Computed values

sX-LDA gives Hf3TiSe8 (space group P1) (remark: doubtful: it includes the strain energy of another functional's geometry) an energy of mixing from HfSe2 and TiSe2 in the Pca21 structure of 7.991 meV/atom.